Simulation summary

Compound  System  Method  Remark  Distance from the midplane of the sheet [angstrom]  Bader net charge Q_He [e]  Minimum He(guest)–Pt(sheet) distance [angstrom]  Pore expansion ⟨Δr∥⟩ (mean in-plane displacement of the nearest atoms, positive away from the guest) [angstrom]  max. atomic displacement (sheet) [angstrom]  Host-sheet strain energy E_strain [eV]
one He atom on free-standing pristine monolayer 1T-PtSe2  at the transition state for passing through  r²SCAN+rVV10  bonds of the sheet break open  0.34  -0.07  2.03  0.10  0.91  1.92